ScCd2In3 (P-3m1) by r2SCAN meta-GGA -> net magnetic moment 0.00 μB per atom
CrSI (F4̄3m, #216) by r²SCAN+rVV10 -> net magnetic moment 1.00 μB per atom
β-tin-type indium antimonide by r²SCAN+rVV10 -> net magnetic moment 0.00 μB per atom
Ba₈HfSn₇O₂₄ (Pm3̄m, #221) by r2SCAN meta-GGA -> net magnetic moment 0.00 μB per atom
BeSiP₂ (I4̄2d, #122) by r2SCAN meta-GGA -> net magnetic moment 0.00 μB per atom
SrCdSe₂ (P3m1, #156) by r2SCAN meta-GGA -> net magnetic moment 0.00 μB per atom
2H-tin disulfide by HSE06+D3 -> net magnetic moment 0.00 μB per atom
CaHgTl (P6̄m2, #187) by DFT (PBEsol) -> net magnetic moment 0.00 μB per atom
RbNaPb₂Te₃ (R3m, #160) by r2SCAN meta-GGA -> net magnetic moment 0.00 μB per atom
ScTaS4 (P2) by r2SCAN meta-GGA -> net magnetic moment 0.00 μB per atom
ordered Ga₀.₅Al₀.₅Sb (R3m, #160) by r2SCAN meta-GGA -> net magnetic moment 0.00 μB per atom
Ti₂Rh (I4/mmm, #139) by r²SCAN+rVV10 -> net magnetic moment 0.00 μB per atom
CaCuSbH (P4/nmm, #129) by r²SCAN+rVV10 -> net magnetic moment 0.00 μB per atom
Li₆SrSi (R3̄m, #166) by r2SCAN meta-GGA -> net magnetic moment 0.00 μB per atom
LaYFe4B4 (P4/mmm) by DFT (PBE) -> net magnetic moment 0.00 μB per atom
ordered K₀.₅Na₀.₅Sn₂ (F4̄3m, #216) by r2SCAN meta-GGA -> net magnetic moment 0.00 μB per atom
Na3AsS4 (I-42m) by r2SCAN meta-GGA -> net magnetic moment 0.00 μB per atom
Ba₂CaBr₆ (Immm, #71) by r2SCAN meta-GGA -> net magnetic moment 0.00 μB per atom
LiAsTe2 (P3m1) by r2SCAN meta-GGA -> net magnetic moment 0.00 μB per atom
BP₃N₆ (P6₃/m, #176) by r2SCAN meta-GGA -> net magnetic moment 0.00 μB per atom
TiReB (P6̄2m, #189) by r2SCAN meta-GGA -> net magnetic moment 0.00 μB per atom
Rb₂Hg₂PdBr₈ (C2/m, #12) by r²SCAN+rVV10 -> net magnetic moment 0.00 μB per atom
BaRhH₃ (Pm3̄m, #221) by r2SCAN meta-GGA (remark: the magnetic order is undecided) -> net magnetic moment 0.03 μB per atom
Li₇Rh (Fm3̄m, #225) by DFT (PBEsol) -> net magnetic moment 0.00 μB per atom